With PW6B95-D3(BJ)//ωB97X-D3(BJ), we obtain for the protonolysis reaction ReF₆(g) + HI(g) → ReF₅I(g) + HF(g) (remark: the same calculation in ωB97M-V missed its lab check on activation energies; strong spin-orbit coupling is left out) an activation enthalpy at 298 K relative to the separated reactants on the doublet surface of 104.2 kJ/mol.

With ωB97M-V//ωB97X-D3(BJ), we obtain for the gas-phase abstraction Ni(EtCp)2 + CH3 → Ni(cyclo[C(CH2CH2)CHCHCHCH])(EtCp) + CH4 (remark: this method missed its lab check on activation energies; spin-contaminated) an activation enthalpy at 298 K relative to the separated reactants on the doublet surface of 53.2 kJ/mol.

With PBE0-D3(BJ)//ωB97X-D3(BJ), we obtain for the gas-phase reaction RuOF₄ + CH₃CH(CH₃)OH → RuO(CH₃CH(CH₃)O)F₃ + HF (remark: the same calculation in ωB97M-V missed its lab check on activation energies) an enthalpy of the singlet transition state relative to the separated reactants at 298 K of -17.0 kJ/mol.

With ωB97M-V//ωB97X-D3(BJ), we obtain for the gas-phase reaction HfI4 + Si(OH)(CH3)(OSiH3)2 → Hf(OSi(CH3)(OSiH3)2)I3 + HI (second reactant: a molecular model of a silanol beside a methyl; surface modeled: a low-k organosilicate) (remark: not checked against measurements; another of the model's groups binds in the highest saddle, which may lie too low) an enthalpy of the singlet transition state relative to the separated reactants at 298 K of -26.8 kJ/mol.